First-principles data

When the gas-phase ion-pair formation e⁻ + ZrCl2(NMe2) → ZrCl2⁺ + NMe2⁻ + e⁻ is calculated with B2GP-PLYP-D3(BJ)//ωB97X-D3(BJ) (remark: not checked against measurements), the 0 K thermochemical threshold energy is 11.00 eV. We ran r2SCAN-D4//ωB97X-D3(BJ) on the gas-phase dissociative ionization e⁻ + SiMe(NCO) → SiMe⁺ + NCO + 2 e⁻ (remark: not checked against measurements) and found that its 0 K thermochemical threshold energy is 11.86 eV.